DFT results

harmonic transition-state theory on optB88-vdW//rev-vdW-DF2 run on reaction Rh(cyclo[CH2CH2CHCHCH2CHCHCH])(Cp)* → Rh(Cp)* + cyclo[CH2CH2CHCHCH2CHCHCH]* on Rh(100) (remark: the same calculation in rev-vdW-DF2 missed its lab check on barriers; an adsorbate's ring lies on the surface, and has nearly left its metal; close to its periodic image, so may depend on the cell's size; DFT didn't follow the whole path; an earlier saddle may be higher) finished: log10 of the forward rate constant in s⁻¹ at 200 °C = 7.9, log10 of the forward rate constant in s⁻¹ at 300 °C = 8.7, log10 of the forward rate constant in s⁻¹ at 400 °C = 9.2
harmonic transition-state theory on rev-vdW-DF2 run on step CH3CH(CH3)OH* → CH3CH(CH2)OH* + H* on DMPD-precovered Ru(0001) (1.3 DMPD/nm²), 1.59 nm² cell, dmpd: 2,4-dimethylpentadienyl (remark: this method missed its lab check on clean surfaces' barriers; may be too fast, as any rise to the separated fragments isn't counted) finished: log10 of the forward rate constant in s⁻¹ at 200 °C = 6.3, log10 of the forward rate constant in s⁻¹ at 300 °C = 7.3, log10 of the forward rate constant in s⁻¹ at 400 °C = 8.0